When the reaction O-[C6H15Si]* + Hf(NMe2)4 → O-Hf(NMe2)3* + [C6H15Si]NMe2 (Hf(NMe2)4 = tetrakis(dimethylamido)hafnium) at a full inhibitor layer of butyl(dimethylamino)dimethylsilane (bound by SiMe2(nBu)(NMe2) + H* → SiC6H15* + C2H7N; 2.1 per nm²), less one molecule per cell, on OH-terminated amorphous SiO2 (4.1 OH nm⁻²) (1.45 nm² periodic slab, gas held at 10 Pa) is calculated with transition-state theory on rev-vdW-DF2//r2SCAN+rVV10 (remark: not checked against measurements; an unconfirmed saddle; one patch of a glass that a learned potential made; the slab has a lower form; with estimated vibrations), the log10 of the net turnover frequency in s⁻¹ at 150 °C, neglecting competing reactions is -19.7, the log10 of the net turnover frequency in s⁻¹ at 250 °C, neglecting competing reactions is -17.0 and the log10 of the net turnover frequency in s⁻¹ at 350 °C, neglecting competing reactions is -15.1.